Computed values

r²SCAN+rVV10 predicts that Sr+W co-substituted HfO2 with the tetragonal P42/nmc structure (cation-site fractions: 3.12% Sr, 3.12% W) (stress-free, Hf30SrWO64 SQS supercell, one configuration) (remark: not checked against measurements; the tetragonal cell is distorted, and is tetragonal only on average) has a shortest edge length of the pseudo-cubic unit cell of 5.070 angstrom, a pseudocubic lattice parameter bpc, with apc ≤ bpc ≤ cpc of 5.081 angstrom and a longest pseudocubic lattice parameter of 5.190 angstrom.
LDA gives ZrO2:Ga (Pca2₁, 6.25% cation-site substitution, 1.56% of O sites vacant for charge balance) (Zr30Ga2O63 SQS supercell, one configuration, matched to the polar phase's (001) plane at -2% biaxial strain, own lowest-energy orientation) (remark: not checked against measurements) a shortest edge length of the pseudo-cubic unit cell of 4.907 angstrom, a pseudocubic lattice parameter bpc, with apc ≤ bpc ≤ cpc of 5.093 angstrom and a longest pseudocubic lattice parameter of 5.220 angstrom.